Simulation summary

Within LDA on r2SCAN+rVV10 geometries, a free-standing ZrO<sub>2</sub> slab (parent phase: monoclinic P21/c, orientation: (-111), cation layers: 6) (bare, doped with 1 Ti for Zr per 44 Å² cell, dopants in the second cation layer) (remark: not checked against measurements) is found to have an E<sub>sol</sub> (from rutile TiO<sub>2</sub>, releasing m-ZrO<sub>2</sub>) of 0.411 eV per Ti and a change in vacuum-level discontinuity on dopant incorporation (surface near the dopants minus remote surface) of 0.03 eV. a T-phase (P42/nmc) Hf<sub>0.5</sub>Zr<sub>0.5</sub>O<sub>2</sub> (101) film with 6 layers of metal ions and vacuum on both sides (indexed on a 3.6 × 3.6 × 5.2 Å cell, Hf and Zr in alternate planes, bare, doped with 1 Ti for Hf per 45 Å² cell, dopants in the outermost cation layer) was studied in LDA on r2SCAN+rVV10 geometries (remark: not checked against measurements; the doped film is only metastable), where its E<sub>sol</sub> (from rutile TiO<sub>2</sub>, releasing m-HfO<sub>2</sub>) equals 0.357 eV per Ti and its change in vacuum-level discontinuity on dopant incorporation (surface near the dopants minus remote surface) equals -0.20 eV. Within r2SCAN+rVV10, a T-phase (P42/nmc) HfO<sub>2</sub> (101) film with 6 layers of metal ions and vacuum on both sides (indexed on a 3.6 × 3.6 × 5.2 Å cell, bare, doped with 1 Ti for Hf per 45 Å² cell, dopants in the outermost cation layer) (remark: not checked against measurements; includes the doped film's leaving its phase) is found to have an E<sub>sol</sub> (from rutile TiO<sub>2</sub>, releasing m-HfO<sub>2</sub>) of -0.696 eV per Ti and a change in vacuum-level discontinuity on dopant incorporation (surface near the dopants minus remote surface) of 2.41 eV.